DFT results

hydroxylated α-cristobalite SiO2(101) with 4.9 single silanols per nm², reaction O-H* + AlMe2Cl → O-AlMeCl* + CH4 (first ligand exchange), 1.63 nm² surface cell by r2SCAN+rVV10 (remark: this method missed its lab check on barriers) => activation energy from the adsorbed state 0.67 eV, energy of the transition state above the separated reactants -0.78 eV, activation energy of the reverse reaction starting from the adsorbed products 2.23 eV
H-covered Si(001)-(2×1) whose reaction site has one Ge atom directly underneath, reaction PH3(g) + H* → PH2* + H2(g) (exchange with a surface group; the two bonds swap partners) at a surface Si atom, 2.36 nm² surface cell by ωB97M-V//r2SCAN+rVV10 (remark: not checked against measurements) => activation energy from the adsorbed state 2.57 eV, energy of the transition state above the separated reactants 2.29 eV, activation energy of the reverse reaction starting from the adsorbed products 2.54 eV, overall kinetic barrier for reaction and desorption (largest cumulative climb between any state and a later one) 2.57 eV
Si(100)-(2×1) passivated with one H per dimer atom (two per dimer), etch step (*Si)2(*SiH)Si(OH) + H2O(g) + H2O(g) → (*Si)(*SiH)Si(OH)2 + *SiH + H2O(g) (H2O breaking the Si-Si back bond, with a second H2O as the proton's relay), 1.18 nm² surface cell by ωB97M-V//r2SCAN+rVV10 (remark: r2SCAN+rVV10 missed its lab check on barriers) => activation energy from the adsorbed state 1.89 eV, ΔE_TS (relative to the separated reactants) 0.96 eV, E_a,rev (from the adsorbed products) 1.79 eV
amorphous Si3N4 with surface densities of 4.3 NH2 and 4.3 NH per nm², reaction GeH4 → GeH3* + H* (with the H going to the surface's N, opening one of the surface's Si-N bonds), 1.16 nm² supercell by rev-vdW-DF2//r2SCAN+rVV10 (remark: r2SCAN+rVV10 missed its lab check on barriers; its edge-sharing tetrahedra may be unusually reactive; one patch of a glass that a learned potential made; the slab has a lower form) => activation barrier from the adsorbed state 0.94 eV, saddle-point energy relative to the isolated reactants 0.64 eV
amorphous Ta2O5 with 4.7 OH per nm², reaction O-[C4H12NSi]* + MoCl5 → O-MoCl4* + [C4H12NSi]Cl at a full inhibitor layer of bis(dimethylamino)dimethylsilane (bound by SiMe2(NMe2)2 + H* → SiC4H12N* + C2H7N; 3.1 per nm²), less one molecule per cell,, 1.27 nm² cell by rev-vdW-DF2//r2SCAN+rVV10 (remark: not checked against measurements; an unconfirmed saddle; one patch of a glass that a learned potential made; other bonds change too; the adsorbed precursor is ionized, so this holds only at about one per cell; the slab has a lower form) => activation barrier from the adsorbed state 1.64 eV
H-terminated Ge(110) (one H per surface Ge atom), etch step (*Ge)(*GeH)2GeF + H2O(g) → (*Ge)(*GeH)GeF(OH) + *GeH2 (H2O breaking the Ge-Ge chain bond), 1.36 nm² surface cell by HSE06-D3(BJ)//r2SCAN+rVV10 (remark: r2SCAN+rVV10 missed its lab check on barriers) => activation energy from the adsorbed state 2.07 eV, ΔE_TS vs. isolated reactants 1.79 eV, E_a,rev 0.96 eV
disordered RuO2 layer on Ru(0001), with 3.8 OH per nm² (a model of ruthenium's native oxide), reaction O-H* + RuO4 → O* and (RuO4·H)*, 1.57 nm² cell by RPBE//r2SCAN+rVV10 (remark: r2SCAN+rVV10 missed its lab check on barriers; a structure isn't fully relaxed; includes a rearrangement of the surface; its electronic state is in doubt; one patch of a glass that a learned potential made; other bonds change too) => activation barrier from the adsorbed state 1.31 eV
4H-SiC(0001) with a monolayer of H (one on each outermost Si atom), etch step (*C)3SiH + HCl(g) → (*C)3SiCl + H2(g) (HCl replacing H), 0.98 nm² surface cell by RPBE//r2SCAN+rVV10 (remark: r2SCAN+rVV10 missed its lab check on barriers; on the hexagonally stacked one of this polytype's two terraces) => activation energy from the adsorbed state 1.96 eV, ΔE_TS vs. isolated reactants 1.99 eV, reverse barrier height measured from the adsorbed product state 2.60 eV, overall barrier height (greatest energy of any state above any preceding one, desorption steps included) 1.99 eV
OH-terminated β-Ga2O3(010) with 5.8 terminal OH/nm² plus 5.8 bridging OH/nm², reaction O-H* + GaMe3 → O-GaMe2* + CH4 (first ligand exchange), 1.37 nm² surface cell by rev-vdW-DF2//r2SCAN+rVV10 (remark: r2SCAN+rVV10 missed its lab check on barriers) => activation energy from the adsorbed state 0.74 eV, energy of the transition state above the separated reactants -0.13 eV, activation energy of the reverse reaction starting from the adsorbed products 1.81 eV, overall kinetic barrier for reaction and desorption (largest cumulative climb between any state and a later one) 0.74 eV
hydroxylated monoclinic ZrO2 (-111) slab, 4.5 bridging OH per nm², etch step *Zr + *OH + HI(g) → *Zr-I + H2O(g) (HI turning OH into H2O), 1.33 nm² surface cell by r2SCAN+rVV10 (remark: not checked against measurements; no saddle was found; the barrier from the intact adsorbed state is unknown) => forward activation energy, relative to the initial state (IS) 0.00 eV, overall barrier height with desorption, max(E_j − E_i) for state j after state i 0.89 eV
clean W(110), reaction [C5H4N]* + Mo(PhEt)2 → [C5H4N]Mo(PhEt)* + PhEt (Mo(PhEt)2 = bis(ethylbenzene)molybdenum) at a full inhibitor layer of pyridine (bound by pyridine → C5H4N* + ½ H2; 4.7 per nm²), 1.48 nm² supercell by r2SCAN+rVV10 (remark: not checked against measurements; from a constrained structure, not a true saddle) => activation barrier from the adsorbed state 5.10 eV
Mo(110), with half a layer of O in threefold hollows (2×1), etch step *Mo + *OH + HF(g) → *Mo-F + H2O(g) (HF turning OH into H2O; once the site has reacted with 1 HF), 1.12 nm² surface cell by rev-vdW-DF2//r2SCAN+rVV10 (remark: not checked against measurements; a lower path may exist) => activation energy from the adsorbed state 0.36 eV, ΔE_TS (relative to the separated reactants) -0.18 eV, E_a,rev (from the adsorbed products) 0.04 eV